Computed values

* NpHICl (R3m): DFT-HSE06 calculated E_gap 3.46 eV
* Ca3Ag2Br8 (C2/m): DFT-HSE06 calculated E_gap 4.38 eV
* HfNiPdAl (P-3m1): DFT-r2SCAN calculated E_gap 0.00 eV
* columbite CaNb2O6: GW (G₀W₀@r2SCAN) calculated E_gap 5.79 eV
* LaGaZrO5 (C2/c): DFT-HSE06 calculated E_gap 5.87 eV
* TlAsBr4 (C2/c): DFT-HSE06 calculated E_gap 2.77 eV
* Tl4InBr7 (C2/m): DFT-HSE06 calculated E_gap 2.65 eV
* HfTi2Pd4As4 (Pm): DFT-HSE06 calculated E_gap 0.00 eV